Calculated properties

Fm-3m LaSe(100) on Fm-3m SrS(100) | r2SCAN+rVV10 (remark: this method failed a lab check: work of separation) | work of separation 1.23 J/m^2
cubic Ag(100)/tetragonal ZnAl<sub>2</sub>Te<sub>4</sub>(100) junction | r2SCAN+rVV10 (remark: this method failed a lab check: work of separation) | work of separation 0.603 J/m^2
hexagonal WN(0001)/orthorhombic Ni<sub>2</sub>Si(001) junction, coincidence cell 4 | r2SCAN+rVV10 | work of separation 5.37 J/m^2 | smallest cross-interface atomic separation 2.43 Å | work function of WN minus that of Ni<sub>2</sub>Si 0.709 eV
P-3m1 PtSe2(0001) on P21/c HfO2(10-1) | r2SCAN+rVV10 (remark: this method failed a lab check: work of separation) | work of separation 0.497 J/m^2
Cmc21 Sr2Nb2O7(010) on Fd-3m Si(110), fit 2 | r2SCAN+rVV10 | work of separation 1.32 J/m^2 | smallest cross-interface atomic separation 1.72 Å | interface dipole potential step ΔV -1.10 eV
P63/mmc MoSe2(0001) on Fm-3m Rb2O(111) | r2SCAN+rVV10 | work of separation 0.375 J/m^2 | smallest cross-interface atomic separation 3.41 Å | interface dipole potential step ΔV 2.72 eV
C2/m Sb2AsS2(20-1) on F-43m GaAs(110) | r2SCAN+rVV10 | work of separation 0.327 J/m^2 | smallest cross-interface atomic separation 3.28 Å | interface dipole potential step ΔV 0.292 eV
hexagonal PbI<sub>2</sub>(0001) [4H polytype]/rhombohedral Al<sub>2</sub>O<sub>3</sub>(0001) junction | r2SCAN+rVV10 | work of separation 0.347 J/m^2 | smallest cross-interface atomic separation 2.99 Å | interface dipole potential step ΔV -1.22 eV
cubic InAs(110)/rhombohedral LaAlO<sub>3</sub>(11-20) junction | r2SCAN+rVV10 | work of separation 0.793 J/m^2 | smallest cross-interface atomic separation 2.17 Å | interface dipole potential step ΔV 0.537 eV
cubic ScNi<sub>2</sub>(110)/orthorhombic LaYO<sub>3</sub>(100) junction | r2SCAN+rVV10 (remark: this method failed a lab check: work of separation) | work of separation 2.07 J/m^2
hexagonal AlB<sub>2</sub>(10-12)/cubic ZrIr<sub>3</sub>(100) junction | r2SCAN+rVV10 | work of separation 5.39 J/m^2 | smallest cross-interface atomic separation 2.15 Å | work function of AlB<sub>2</sub> minus that of ZrIr<sub>3</sub> -1.22 eV
cubic Si(100)/tetragonal Ba<sub>2</sub>ZrS<sub>4</sub>(001) junction | r2SCAN+rVV10 | work of separation 0.905 J/m^2 | smallest cross-interface atomic separation 2.18 Å | interface dipole potential step ΔV 1.74 eV
rhombohedral RbErO<sub>2</sub>(0001)/orthorhombic SrY<sub>2</sub>O<sub>4</sub>(100) junction | r2SCAN+rVV10 | work of separation 1.06 J/m^2 | smallest cross-interface atomic separation 2.67 Å | interface dipole potential step ΔV -2.75 eV
I4/mmm ZrAl3(001) on Pm-3m SrTiO3(100) | r2SCAN+rVV10 (remark: this method failed a lab check: work of separation) | work of separation 2.44 J/m^2
Fm-3m Rh2P(100) on P4/nmm Bi2OS2(001) | r2SCAN+rVV10 (remark: this method failed a lab check: work of separation) | work of separation 2.36 J/m^2
hexagonal ScTe(10-10)/cubic Cu(110) junction | r2SCAN+rVV10 | work of separation 1.03 J/m^2 | smallest cross-interface atomic separation 2.43 Å | work function of ScTe minus that of Cu -0.984 eV